DFT results

- bare TiN(100), surface Ti atom (bonded to 5 N, and to F of the adsorbate; 0.2 Å above the adsorbate-free surface's top heavy atom) beside the adsorbed product of the step WF6 → WF5* + F*, coverage 0.86 per nm²: r2SCAN ΔSCF on r2SCAN+rVV10 geometries (remark: its lab check passed, but had no case like this; the program warned about the relaxation's electronic state; its calibration, in a metal, may not carry over; the product may have lower forms) core-level Ti 2p3/2 binding energy (from the Fermi level, calibrated to one measured line) 455.20 eV
- hydroxylated (001) face of anatase-phase TiO2 bearing 4.7 terminal OH groups per square nanometer, surface Ti atom (bonded to 5 O, and to F of the adsorbate; 1.7 Å below the adsorbate-free surface's top heavy atom; Ti-O 1.89 to 2.03 Å, Ti-adsorbate F 2.07 Å) beside intact adsorbed MoF6, coverage 0.78 per nm²: HSE06 ΔSCF on r2SCAN+rVV10 geometries (remark: its lab check passed, but had no case like this; the real surface's full reconstruction is left out; its calibration, in a metal, may not carry over; at best metastable, as a reacted form is lower; less sure for a transition metal in a compound) core-level Ti 2p3/2 binding energy (from the vacuum level of the adsorbate-free surface, calibrated to one measured line) 464.17 eV
- bare C54-TiSi2(001), surface Ti atom (bonded to 8 Si, and to Br and Ti of the adsorbate; level with the adsorbate-free surface's top heavy atom; one of 2 alike) beside intact adsorbed TiBr4, coverage 0.64 per nm²: r2SCAN ΔSCF on r2SCAN+rVV10 geometries (remark: its lab check passed, but had no case like this; the thin slab distorts; the surface is metastable, as it has a lower form; partly dissociated, with a bond stretched by over 18%; its calibration, in a metal, may not carry over) core-level Ti 2p3/2 binding energy (from the Fermi level, calibrated to one measured line) 453.96 eV
- clean Ti(0001) surface, surface Ti atom (bonded to 9 Ti, and to Cl and Si of the adsorbate; 0.1 Å above the adsorbate-free surface's top heavy atom) beside reacted SiMe3Cl (split into C3H7Si (on Ti), 2 × H (on Ti) and Cl (on Ti)), coverage 0.84 per nm²: RPBE ΔSCF on r2SCAN+rVV10 geometries (remark: its lab check passed, but had no case like this; other products may be lower) core-level Ti 2p3/2 binding energy (from the Fermi level, calibrated to one measured line) 453.83 eV, core-level Ti 2p3/2 binding-energy shift (relative to the substrate's own line) 0.09 eV